Calculated properties

When a Zn atom (bonded to 5 O; 3.17 Å from the defect) at interstitial H (charge +1; as a hydroxyl; nearest metals Ga at 2.3 Å, Ga at 2.4 Å, In at 2.6 Å, Ga at 3.0 Å and Ga at 3.0 Å) in amorphous InGaZnO4 (cooled at 3 K/ps) is calculated with LAK on r2SCAN geometries (remark: such values missed their lab check; a learned potential made the glass), the nuclear quadrupole coupling constant C_Q of ⁶⁷Zn is -21.4 MHz.